Calculated properties

amorphous InGaZnO4 of low density (5.53 g/cm³), O atom (bonded to 1 In and 2 Ga at 1.83 to 2.12 Å), defect-free, quenched sample 5 | r2SCAN (remark: such values missed their lab check; a learned potential made the glass) | ¹⁷O QCC (C_Q) 3.11 MHz | η (EFG) 0.55